4-atom cluster of niobium on an α-cristobalite SiO<sub>2</sub>(101) slab terminated with 4.9 single silanols nm⁻²
functional: r²SCAN+rVV10
remark: a lower structure may have been missed; this method missed its lab check; reactions weren't searched for, so a lower one may exist
relative energy of the surface-bond-cleaving geometry versus the lowest-lying intact geometry: -2.41 eV

Pd_5 cluster on the clean distorted cubic TaN(100) surface
functional: GGA-PBEsol
remark: a soft, vacancy-free slab, unlike the real crystal; the same calculation in r2SCAN+rVV10 missed its lab check; reactions weren't searched for, so a lower one may exist
relative energy of the surface-bond-cleaving geometry versus the lowest-lying intact geometry: -0.19 eV